Computed values

At the r²SCAN ΔSCF on r²SCAN+rVV10 geometries level, a surface Hf atom (bonded to 6 O, and to Br of the adsorbate; 1.8 Å below the adsorbate-free surface's top heavy atom) beside the adsorbed product of the step O-HfBr3* + H2O → O-HfBr2(OH)* + HBr (earlier: HfBr4 binds at O-H and loses Br as HBr) on hydroxylated (1̄11) face of monoclinic-phase HfO₂ bearing 2.3 terminal and 2.3 bridging OH groups per square nanometer (coverage 0.76 per nm²) (remark: its lab check passed, but had no case like this; the product may have lower forms; less sure for a transition metal in a compound) shows a Hf 4f7/2 chemical shift referenced to the substrate's own Hf 4f7/2 line of 0.12 eV, a Hf 4f7/2 core-level shift excluding final-state screening, relative to the same line of the substrate of 0.13 eV and a relaxation contribution to the Hf 4f7/2 chemical shift with respect to the substrate peak of -0.01 eV.
According to DFT-r2SCAN, Zn on Cu's site next to interstitial H in Cu2O in Pn-3m (charge 0) has an atoms-in-molecules (AIM) charge of one oxygen atom 2.1 Å from the defect's center of -1.14 e, a mean Bader charge per atom for 3 Cu atoms lying 2.3 Å from the defect center of 0.57 e, an atoms-in-molecules (AIM) charge of one oxygen atom 2.5 Å from the defect's center of -1.14 e, an atoms-in-molecules (AIM) charge of one oxygen atom 2.9 Å from the defect's center of -1.10 e, a mean Bader charge per atom for 2 O atoms lying 3.0 Å from the defect center of -1.10 e and a mean Bader charge per atom for 4 Cu atoms lying 3.2 Å from the defect center of 0.55 e.
At the r²SCAN+rVV10 level, the reaction Mg-O + H2 → Mg-H + H-O of one molecule with one Mg-O bond in MgSiO₃ (amorphous) (at one 2.21 Å bond picked as typical, with the attacked Mg bonded to 5 O, and the leaving O to 2 Si and 1 Mg at angles of 90° and 120° to the bond) (remark: a learned potential made the glass; other bonds change too; the highest of 2 saddles) shows a ZPE correction to the barrier measured from the separated reactants (free gas and empty glass) of 0.17 eV.
At the r²SCAN on r²SCAN+rVV10 geometries level, an O atom (bonded to C and Ti) of intact adsorbed Ti(OMe)4 on adsorbate-free Rh(111) (coverage 1.01 per nm²) shows an O Bader charge (ground state) of -1.14 e, a Bader charge on core-ionised O, counting the hole's positive charge of -0.69 e and an adsorbate Bader electron gain in the core-hole state (overstates charge transfer) of 0.65.
According to rev-vdW-DF2//r²SCAN+rVV10, the reaction HF(g) → HF(surface, split or whole) on initially adsorbate-free hexagonal La₂O₃(0001) bearing 5.8 adsorbed HF per nm² (1.20 nm² cell) (remark: not checked against measurements; a rebuilt layer, which a real surface needn't reach) has an average ΔE of reaction over the coverage range from zero to the present coverage of -2.33 eV and a mean differential reaction energy over the coverage step from 3.3 per nm² to this coverage of -2.55 eV.
At the HSE06 ΔSCF on r²SCAN+rVV10 geometries level, an O atom (in C2H3O2; bonded to C; accepting 2 H bonds from O) of reacted acetic acid (split into C2H3O2 (on Al) and H (on O)) on AlN(0001), with OH on three in four of the top Al atoms and H2O on the rest (coverage 1.00 per nm²) (remark: not checked against measurements; the slab has an unscreened polarization field; the surface is metastable, as it has a lower form; other products may be lower) shows a ΔBE(O 1s) vs. O bonded to C in AcOH(g) of -1.20 eV.
At the PBEsol on HSE06 geometries level, an yttrium substitutional on zirconium next to an yttrium substitutional on zirconium (Y(Zr)–Y(Zr)) in HZO in Pc (polar orthorhombic phase, Hf and Zr in alternate (001) planes, charge -1, spin 1/2, about C1 symmetry, nucleus: O with 2 Hf at 2.05 to 2.25 Å and 1 Zr at 2.18 Å, 2.38 Å from the atom with the most spin) (remark: this charge is never the stable one) shows a ¹⁷O A_iso of -20.7 MHz, a ¹⁷O anisotropic hfi parameter (A∥ − a)/2 of -38.7 MHz, a CQ(¹⁷O) of -3.51 MHz and a net spin within the atom's Voronoi cell of 0.251 electrons.
At the HSE06 ΔSCF level, a Si atom (bonded to 3 C at 1.87 to 1.90 Å; 3.2 Å from the defect's centre; 0.8 Å into the 4H-SiC from the interface at the Si face (0001) of 4H-SiC) at an O vacancy with added H (charge 0; spin moment 1 μB; 1.6 Å into the amorphous SiO2 from the interface at the Si face (0001) of 4H-SiC) in a stack of nitrided SiO₂ film on the polar 4H-SiC surfaces (remark: atoms' shifts narrowly missed their lab check; one small model of the interface; the mean of any spin-split line; a lower structure may be missing; the frozen core made Si's shifts 12% too large in test molecules) shows a Si 2p CLS vs. the same atom with the defect absent of -0.68 eV.
At the DFT-HSE06 level, a zinc substitutional on yttrium (Zn(Y)) in cubic yttrium oxide (charge -2, spin 1/2, on the Y site with 6 O at a mean 2.28 Å, about C1 symmetry, nucleus: Zn with 3 O at 2.00 to 2.07 Å, part of the defect and with the most spin) (remark: this charge is never the stable one; the isotropic part lacks core polarization) shows an isotropic hyperfine coupling constant of ⁶⁷Zn of 305 MHz and a ⁶⁷Zn anisotropic hyperfine constant b (A∥ = a + 2b) of 12.0 MHz.
According to DD-RSH-CAM, a carbon substitutional on aluminum (C(Al)) in cubic Al₄Sb₃As in P4̄3m (an ordered alloy) (remark: spin-orbit coupling matters here, and is left out; this method missed its lab check) has a (+/0) donor level above the valence band of 0.78 eV, a (+/0) donor level below the conduction band of 0.69 eV, a (0/−) acceptor level above the valence band of 1.09 eV and a (0/−) acceptor level below the conduction band of 0.38 eV.
At the PBEsol on HSE06 geometries level, a sulfur substitutional on oxygen next to a beryllium substitutional on gallium (S(O)–Be(Ga)) in β-gallium oxide (charge 0, spin 1/2, on the Ga site with 4 O at a mean 1.84 Å and the O site with 3 Ga at a mean 1.91 Å, about Cs symmetry, nucleus: Ga with 4 O at 1.83 to 1.87 Å, 3.25 Å from the atom with the most spin, mean of 2 alike) (remark: this charge is never the stable one; the isotropic part lacks core polarization) shows a gallium-69 contact hyperfine constant of -11.0 MHz and a dipolar hyperfine coupling T(⁶⁹Ga) (A∥ = A_iso + 2T) of 0.30 MHz.
At the rev-vdW-DF2//r²SCAN+rVV10 level, the reaction O-Sb(OEt)2* + H → O-Sb(OEt)* + EtOH (ligand's removal by a hydrogen atom; following O-H* + Sb(OEt)3 → O-Sb(OEt)2* + EtOH; the grafted Sb is bonded to one O of the surface) on α-cristobalite SiO2(101) with 4.9 single silanols per nm² (1.63 nm² cell) (remark: not checked against measurements) shows an E_ads before reaction (negative = bound) of -0.06 eV, an overall reaction energy, from separated reactants to separated products of -0.88 eV, a reaction energy ΔE, separated reactants → separated products, at the most favorable site found of -0.95 eV, a reaction energy excluding product desorption (separated reactants to adsorbed products) of -1.70 eV and a desorption energy E_des (gaseous product) of 0.82 eV.
According to DFT-HSE06, a •N≡Ga3 dangling bond with the N replaced by Se, near the interface of Al₂O₃ on GaN(0001) (1.2 Å into the GaN from interface 2, the N face, (000-1), of GaN against Al2O3) (remark: one site in one model; not checked against measurements) has a passivation reaction energy (negative if exothermic) exchanging atoms with trigonal Se and N2 molecules (Fermi level at mid-gap of GaN) of -1.31 eV.
At the RPBE//rev-vdW-DF2 level, the dissociation of adsorbed H₂O₂ into adsorbed OOH and H on Mo(110) with 1.7 preadsorbed ethylbenzene molecules per nm² (1.75 nm² cell, PhEt: ethylbenzene) (remark: the search may have missed a lower arrangement of the layer; only an estimate, as no saddle converged; a reactant or product has no intact minimum; the clean surface's cell may differ in width; the clean surface's value is doubtful) shows an ETS(covered) − ETS(clean), both relative to the gas phase of 0.46 eV.
According to HSE06-D3//r²SCAN+rVV10, AlEt3 adsorbed on Si(100)-(2×1), with one F on each dimer atom (coverage 0.85 per nm², reacted: split into AlC4H10F (with F from the surface, on F) and C2H5 (on Si), 1 Al-C bond opened) (remark: not checked against measurements; counts from the monomer, though the vapour can be largely dimers; other products may be lower) has an adsorption energy with surface reaction, referenced to the gas-phase molecule (exothermic negative) of -2.47 eV.
At the r²SCAN+rVV10 level, a Pca2_1 ZrO₂ (010) slab in vacuum (6 cation layers) (polar axis c, 2×1 cell, bare, doped with 1 Si for Zr per 54 Å² cell, dopants in the second cation layer) (remark: not checked against measurements; the k-mesh can miss a band edge) shows a depth of the valence band maximum below the vacuum level of the face near the dopants of 7.69 eV, an IP (far surface) of 8.00 eV, an EA (surface nearest the dopants) of 3.72 eV, an E_vac − E_CBM at the far surface of 4.02 eV and a calculated band gap (counting any surface states) of 4.0 eV.